Co9Cr2FeN3 (space group P-3m1)
functional: SevenNet-l3i5 (machine-learned potential)
lowest optical phonon at the zone centre (negative if imaginary): 50.05 cm⁻¹

C10H8 (space group P21/c), at 1 GPa
functional: MACE-MPA-0+D3(BJ) (machine-learned potential)
remark: doubtful: it relaxed to a cell whose proportions differ from the given one's by over 8%
lowest optical phonon at the zone centre (negative if imaginary): 53.78 cm⁻¹

Br5ClHfRb2 (space group I4mm)
functional: DFT-r2SCAN
energy of formation: -2.05 eV per atom

KO6PbZr2 (space group C2/c)
functional: mBEEF
density of states within about 0.4 eV of the Fermi level: 0.217 states/eV per atom

BaHfP2 (space group R-3m)
functional: r2SCAN+SOC
density of states within about 0.2 eV of the Fermi level: 0.131 states/eV per atom

Ag3PdSc4 (space group P4/mmm)
functional: LAK
remark: doubtful: it includes the strain energy of another functional's geometry
energy of formation: -0.28 eV per atom

C12H16CdN2S8 (space group C2/m), biaxial ε∥ = +0.8%, (010) plane
functional: DFT (LDA)
remark: doubtful
hole mass (harmonic mean over directions): 2.909 m_e

RuW2 (space group I4/mmm)
functional: DFT-r2SCAN
density of states within about 0.2 eV of the Fermi level: 1.039 states/eV per atom
mean Fermi velocity: 4.342 10⁵ m/s

Ni4In2Sn (space group R-3m)
functional: DFT-PBEsol
volume: 15.3 Å³ per atom

Co4Ga5Rh (space group P4/mmm), +0.5% uniaxial deformation along [001]
functional: DFT-HSE06
net moment: 0.35 μB per atom

IrBiS (space group P213), -2.4% uniaxial strain along [001]
functional: DFT-PBEsol
remark: doubtful
hole mass (harmonic mean over directions): 0.396 m_e

Ti3VAl2N2 (space group P-3m1)
functional: DFT-r2SCAN
density of states within about 0.4 eV of the Fermi level: 0.463 states/eV per atom

Al5Cu2Ni2Pt (space group P4mm)
functional: PET-OMat-S (machine-learned potential)
elastic constant C44: 86.54 GPa
Poisson's ratio (Hill average): 0.384
longitudinal speed of sound in a polycrystal: 5.096 km/s
transverse speed of sound in a polycrystal: 2.211 km/s
elastic Debye temperature: 315.8 K

Co2Fe3Mn6Ni (space group Cm), biaxial ε∥ = +1.5%, (001) plane
functional: PET-OMAD-S (machine-learned potential)
energy relative to the unstrained cell: 6.678 meV/atom
mean in-plane stress, positive in tension: 6.914 GPa

Al2Mg3Pt3 (space group Immm)
functional: DFT (LDA)
density of states within about 0.2 eV of the Fermi level: 0.293 states/eV per atom

Xe (space group P6_3/mmc), under 4 GPa pressure
functional: r2SCAN+D3(BJ)
calculated smallest direct gap: 7.327 eV
measured: Xe (solid, Fm-3m) at ambient pressure: band gap 9.33 eV

CuZrF6 (space group I4/m)
functional: PBEsol+DMFT
largest lasting moment of a d shell in the paramagnet: 0.967 μB
largest instantaneous moment of a d shell: 0.986 μB

FeLaSi (space group P4/nmm), biaxial ε∥ = +3%, (100) plane
functional: DFT (LDA)
density of states within about 0.2 eV of the Fermi level: 0.929 states/eV per atom

InScPt2Ga2 (space group P-3m1), at 7.5 GPa
functional: WC
density of states within about 0.2 eV of the Fermi level: 0.431 states/eV per atom

orthorhombic MgN2Si (space group Pna2_1), +1.6% uniaxial deformation along [001]
functional: PET-OMat-S (machine-learned potential)
energy relative to the unstrained cell: 2.406 meV/atom
uniaxial stress, positive in tension: 4.558 GPa

CuNi3 (space group Pmmn)
functional: EAM (force field)
volume: 11.3 Å³ per atom

C10H8BF2N2 (space group P-1)
functional: r2SCAN+D3(BJ)
volume: 9.5 Å³ per atom

Ti5TaCo6 (space group Cmmm)
functional: BEEF-vdW
remark: doubtful: it includes the strain energy of another functional's geometry
energy of formation: -0.34 eV per atom

Pb2S2SeZn (space group Cmc2_1), biaxial ε∥ = -1.5%, (001) plane
functional: DFT-r2SCAN
hole mass (harmonic mean over directions): 0.701 m_e
energy relative to the unstrained cell: 3.016 meV/atom
mean in-plane stress, positive in tension: -1.099 GPa